Within PET-OMat-S (machine-learned potential), a neutral scandium antisite on the niobium site (Sc_{Nb}) in Nb2ScBa3O9 (No. 164) (pure-element reservoirs, 45-atom supercell) is found to have a formation energy of -3.09 eV.